Simulation summary

cubic diamond (carbon), substitutional molybdenum impurity (Mo$_\text{C}$), charge +2, Mo relaxed off the site
functional: r2SCAN
displacement of Mo from the lattice site: 0.55 Å

the product complex of the gas-phase silylation Ti(CH3)Cl3 + SiH2Cl2 → Ti(SiHCl2)(CH3)Cl2 + HCl, singlet
functional: r²SCAN-D4//ωB97X-D3(BJ)
remark: not checked against measurements
enthalpy at 298 K relative to the separated reactants: 158.5 kJ/mol

amorphous In-Ga-Zn-O (In:Ga:Zn = 1:3:2), O atom (bonded to 1 In, 1 Ga and 1 Zn at 1.86 to 2.13 Å), defect-free, quenched sample 6
functional: LAK on r²SCAN geometries
remark: such values missed their lab check; a learned potential made the glass; the sign means little, as η is near 1
quadrupole coupling C_Q of ¹⁷O: 4.11 MHz

Ge(111) capped by a monolayer of H, one on each topmost Ge, etch step (*Ge)GeHCl2 + H(g) → *Ge• + GeH2Cl2(g) (H• breaking the last Ge-Ge back bond), 1.25 nm² cell
functional: r²SCAN+rVV10
remark: not checked against measurements
reaction energy (from the separated reactants to the separated products, at the best site found): -0.83 eV